First-principles data

With PBEsol, we obtain for a zinc-on-thallium substitution (next to 3 F and 3 O) in Tl$_{3}$TeO$_{3}$F$_{3}$ (R3, #146) (1 of 9 replaced) a net spin magnetic moment per cell of 1 μ_B and a largest atomic spin magnetic moment of 0.196 μ_B. With MS1, we obtain for an indium-on-lead substitution in RbPb$_{2}$Br$_{5}$ (Fmmm, #69) (1 of 8 replaced) a net spin magnetic moment per cell of 1.001 μ_B and a largest atomic spin magnetic moment of 0.390 μ_B. With r2SCAN, we obtain for a neutral indium monovacancy (site 2 of 2) in Y$_{3}$Sc$_{3}$In$_{2}$N$_{8}$ (P2/m, #10) (calculated in a cell of 32 atoms) a net spin magnetic moment per cell of 2.996 μ_B and a largest atomic spin magnetic moment of 0.382 μ_B. Calculations on a tin-on-gallium substitution (next to 1 Ga and 3 Te) in a sheet of ordered GaTe$_{0.5}$S$_{0.5}$ (1 of 18 replaced) with r2SCAN (remark: doubtful) yield a net spin magnetic moment per cell of 0.500 μ_B and a largest atomic spin magnetic moment of 0.105 μ_B.